Computed values

Calculations on Mg substituting for In (6-fold site) in In7Sn3 [P63mc] (1 in 28) with HSE06 yield a N(E) within ~0.4 eV of E_F of 0.423 states/eV per atom.
Calculations on the (100) surface of ZrTi3V2C6 [C2/m] (13.7 Å film) with HSE06 yield a theoretical band gap of 0.00 eV.
Calculations on orthorhombic BNiTa [#63] with r²SCAN yield a mean atomic volume of 11.0 A^3/atom.
Calculations on monoclinic Ag2BaSe2SiTe2 [#5] with PBEsol yield a formation energy from the elements of -0.62 eV/atom.
Calculations on the tetragonal BCaNRu(100) surface [#129] (3.6 Å slab) with PBEsol yield a N(E) within ~0.2 eV of E_F of 1.221 states/eV per atom.
Calculations on InGaAlN2P [C2] with PBEsol (remark: doubtful: it relaxed to a cell whose proportions differ from the given one's by over 8%) yield a mean atomic volume of 15.1 A^3/atom.
Calculations on the trigonal AlMoN2(11-20) surface [#156] (9.0 Å slab) with MVS yield a theoretical band gap of 0.00 eV.
Calculations on trigonal Cl6CsInZn [#149] with PBEsol yield a formation energy from the elements of -1.40 eV/atom.
With HSE12, we obtain for the (001) surface of CsC2N5 [C2/c] (9.0 Å film) a theoretical band gap of 6.16 eV.
With PET-OMat-S (machine-learned potential), we obtain for orthorhombic MnPd4Zn3 [#47] a mean atomic volume of 14.6 A^3/atom.
Calculations on cesium-site barium in orthorhombic As2Cs2Ge [#72] (Ba doping level: 25%) with HSE06 yield a theoretical largest gap near E_F of 1.021 eV and a theoretical ε(lowest unoccupied) − ε(highest occupied) of 0.000 eV.
Calculations on the orthorhombic As3Ga5PSb(010) surface [#44] (6.1 Å slab) with LDA yield an E_surf of 0.84 J m-2.
Calculations on the (110) surface of Heusler NbCo2Al [Fm-3m] (6.3 Å film) with HSE06 yield a theoretical band gap of 0.00 eV.
Calculations on the tetragonal CoFeMnPd(110) surface [#99] (3.8 Å slab) with r²SCAN yield an electron work function of 4.51 eV.
Calculations on monoclinic Au2Cu8Ge [#12] with MACE-MPA-0 (machine-learned potential) yield a formation energy from the elements of 0.03 eV/atom.
Calculations on trigonal Ag2Cu [#164] with r²SCAN yield an a of 2.828 angstrom and a lattice parameter c of 20.12 angstrom.
Calculations on the monoclinic lead titanate(010) surface [#12] (3.8 Å slab) with r2SCAN+rVV10 yield an E_surf of 0.55 J m-2.
With MGGAC, we obtain for neutral magnesium on the copper site in cubic CuMgNiSc [#216] (32-atom host supercell) a N(E) within ~0.4 eV of E_F of 0.632 states/eV per atom.
With vdW-DF2, we obtain for a neutral I vacancy (site 3 of 3) in TlIn4I5 [R-3m] (30-atom cell, from the pure elements) (remark: doubtful: it includes the strain energy of another functional's geometry) a defect formation energy of 2.67 eV.
Calculations on neutral vanadium on the indium site in cubic InMnV6 [#200] (32-atom host supercell) with r²SCAN yield an average nearest-neighbor outward relaxation at the defect site of -0.089 angstrom and a largest atomic shift in the host crystal of 0.090 angstrom.
Calculations on the (101) surface of Sc4HfNi5 [P4/mmm] (9.2 Å film) with MACE-MPA-0 (machine-learned potential) yield an E_surf of 1.65 J m-2.
Calculations on Sc3Ga5N8 [I-4m2] with r²SCAN yield an onset energy of strong light absorption (abs. coeff. 10/μm) of 3.884 eV, a reflectivity at 589 nm of 19.53 %, a n at 589 nm of 2.583, an extinction coefficient at 589 nm of 0.000, a n at 193 nm of 2.336 and an extinction coefficient at 193 nm of 1.992.
With OFR2, we obtain for hexagonal Sb3SeZr5 [#193] a N(E) within ~0.4 eV of E_F of 0.593 states/eV per atom.
Calculations on the monoclinic Fe5Rh(100) surface [#12] (17.2 Å slab) with PBEsol yield a N(E) within ~0.2 eV of E_F of 0.993 states/eV per atom, a spin polarization near the Fermi level of -8.85 % and a maximum site-projected spin moment of 2.957 μ_B.